First-principles data

PBE0-D3(BJ)/SMD//B3LYP-D4 with 12 explicit outer waters gives the solution-phase exchange [MoOF3(OH)(H2O)]⁻ + HF ⇄ [MoOF4(H2O)]⁻ + H2O (solvent: water) (remark: not checked against measurements, and ωB97M-V/SMD's mean absolute error on binding constants is 1.8 log units) a log10 of the equilibrium constant at 25 °C of 4.2.
r2SCAN meta-GGA predicts that an O atom (bonded to 2 Ga and 1 Zn; 2.89 Å from the defect) at an O vacancy holding two H (charge 0; as two H on metals; the missing O was bonded to 2 Ga and 2 Zn; nearest metals Ga at 1.9 Å, Zn at 2.3 Å, Zn at 2.7 Å, Zn at 3.0 Å and Ga at 3.0 Å) in Ga-Zn-O in the amorphous phase (Ga:Zn at. ratio 1:1) (remark: such values missed their lab check; a learned potential made the glass) has a quadrupole coupling C_Q of ¹⁷O of 5.16 MHz and a field-gradient asymmetry η of 0.73.
r2SCAN meta-GGA predicts that (Be, Sn)-codoped w-GaN with Be on 16.7% and Sn on 16.7% of cation sites (stress-free, one quasi-random Ga32Be8Sn8N48 cell) (remark: not checked against measurements) has a lattice constant a of 3.182 Å and a lattice constant c of 5.167 Å.
binary-encounter-Bethe (BEB) theory on Hartree-Fock orbitals with an ωB97M-V threshold predicts that gaseous InCl3(NCMe) (name: (acetonitrile)trichloroindium) (remark: not checked against measurements) has an electron-impact ionization rate coefficient (Maxwellian electrons, kT = 2 eV) of 3.9e-16 m³/s, an electron-impact ionization rate coefficient (Maxwellian electrons, kT = 3 eV) of 3.6e-15 m³/s, an electron-impact ionization rate coefficient (Maxwellian electrons, kT = 5 eV) of 2.5e-14 m³/s and an electron-impact ionization rate coefficient (Maxwellian electrons, kT = 10 eV) of 1.3e-13 m³/s.
r2SCAN ΔSCF on r2SCAN+rVV10 geometries predicts that an N atom (bonded to 3 H, and to Si of the surface; donating 2 H bonds to N) of intact adsorbed NH3 on bare (0001)-oriented β-Si3N4 surface (coverage 0.67 per nm²) (remark: not checked against measurements; the surface is metastable, as it has a lower form) has a core-level N 1s binding-energy shift (relative to N bonded to 3 H in gaseous NH3) of 0.82 eV, an initial-state part of the N 1s shift (relative to N bonded to 3 H in gaseous NH3) of 3.10 eV and a final-state (screening) part of the N 1s shift (relative to N bonded to 3 H in gaseous NH3) of -2.28 eV.
HSE06 (partly with r2SCAN force constants) + T-matrix and Boltzmann transport predicts that a Cu-for-C substitution (CuC) in 3C-silicon carbide (F-43m, No. 216) (charge +3, Cu relaxed off the site, like an interstitial beside a vacancy, no free-carrier scattering, 1e20 defects/cm³) (remark: the same calculation in r2SCAN missed its lab check on dopants that give free carriers; may not be converged in the phonon mesh; from a small supercell, whose images affect the defect strongly) has a lattice thermal conductivity at 300 K (with only the defect's mass change) of 265 W/(m K).
DFT (PBEsol) gives pseudomorphic ruthenium on tantalum (100) (remark: the same calculation in r2SCAN+rVV10 missed its lab check on wetting) an energy per atom to add monolayer 1 from the unstrained bulk metal (negative if it wets) of -0.74 eV, an energy per atom to add monolayer 2 from the unstrained bulk metal of 0.94 eV, an energy per atom to add monolayer 3 from the unstrained bulk metal of 0.67 eV, a change in surface energy from the first monolayer, against the bulk metal of -1.10 J/m², a binding energy per atom of the first monolayer against free atoms (positive if bound) of 8.50 eV and an energy per atom to bury the first monolayer under the substrate's top layer of 0.41 eV.
HSE06 hybrid DFT gives the vacancy-H pair (v_O–H_i) in hafnon (hafnium silicate) (charge 0, spin 1/2, about Cs symmetry, nucleus: H with 1 Si at 1.47 Å and 1 Hf at 2.33 Å, part of the defect, 2.8 Å from the atom with the most spin) (remark: this charge is never the stable one) a principal ¹H hyperfine value (smallest in size) of 11.5 MHz, a principal ¹H hyperfine value (middle in size) of -35.7 MHz and a principal ¹H hyperfine value (largest in size) of -41.5 MHz.